DFT results

Within HSE06, Cs₄SrCd₃F₁₂ (space group Im3̄m, #229) is found to have a calculated band gap including spin-orbit coupling of 6.03 eV.
Within r²SCAN, Y₃PdSn₃ (space group C2/m, #12) is found to have a calculated band gap including spin-orbit coupling of 0.00 eV.
Within r²SCAN, Pd₈Al₂Bi (space group Cm, #8) is found to have a calculated band gap including spin-orbit coupling of 0.00 eV.
RbUSe2 (space group P63/mmc) was studied in r2SCAN+rVV10, where its calculated band gap including spin-orbit coupling equals 0.00 eV.
Within HSE06, Ba₂GeBiAs (space group P2₁/m, #11) is found to have a calculated band gap including spin-orbit coupling of 0.00 eV.
Within r²SCAN, PdCu₅Au₂ (space group I4/mmm, #139) is found to have a calculated band gap including spin-orbit coupling of 0.00 eV.
Within r²SCAN, CrIr₂Zn₂ (space group I4/mmm, #139) is found to have a calculated band gap including spin-orbit coupling of 0.00 eV.
YSb₃ (space group Pmm2, #25) was studied in r2SCAN+rVV10, where its calculated band gap including spin-orbit coupling equals 0.00 eV.
LaIrPdSb₂ (space group P4/nmm, #129) was studied in HSE06, where its calculated band gap including spin-orbit coupling equals 0.00 eV.
Ca₂Pd₄BiSb₃ (space group P4̄m2, #115) was studied in HSE06, where its calculated band gap including spin-orbit coupling equals 0.00 eV.
Cu₇O₄(TeO₄)₂(SO₄)₂ (space group P1̄, #2) was studied in r²SCAN, where its calculated band gap including spin-orbit coupling equals 0.00 eV.
Within r²SCAN, Y₃Ni₂Sn₄ (space group C2/m, #12) is found to have a calculated band gap including spin-orbit coupling of 0.00 eV.